Simulation summary

| Formula | Space group | Method | Electron effective mass m* [m_e] |
|---|---|---|---|
| MgAg$_2$SiSSe$_3$ | Cm, #8 | MS2 | 0.18 |
| Li$_2$HF | C2/m, #12 | LDA | 0.71 |